{"formula": "Y3MnB7", "sg": "Cmcm", "xc": "r2SCAN meta-GGA", "magnetic moment per atom [μ_B/atom]": 0.00}
{"formula": "palladium ditelluride", "sg": "C2/m, No. 12", "xc": "r²SCAN+rVV10", "elastic tensor component C44 [GPa]": 20.5, "elastic tensor component C55 [GPa]": 29.9, "elastic tensor component C66 [GPa]": 23.2, "elastic tensor component C15 [GPa]": -12.0, "elastic tensor component C25 [GPa]": 0.5, "elastic tensor component C35 [GPa]": -5.4}